Task: estimate the r²SCAN+rVV10 result for a surface Si atom (bonded to 3 Si, and to N of the adsorbate; 1.2 Å below the adsorbate-free surface's top heavy atom) beside reacted NF3 (split into FN (on Si) and 2 × F (on Si)) on H-terminated Si(100)-(2×1) (one H per dimer atom) (θ = 0.85 nm⁻²) (remark: other products may be lower).
Answer: smallest bonded Si–Si distance 2.32 angstrom, largest bond length d(Si–Si) 2.41 angstrom and surface–adsorbate Si–N bond length 1.77 angstrom